DFT results

Calculations on Mn3NiN (P-4m2) with MACE-MPA-0 (machine-learned potential) (remark: doubtful) yield a B$_0$ of 108 GPa.

Calculations on BiGaLu$_2$O$_6$ (P$\bar{6}$m2, hexagonal) with MACE-MPA-0+D3(BJ) (machine-learned potential) yield a B$_0$ of 155 GPa.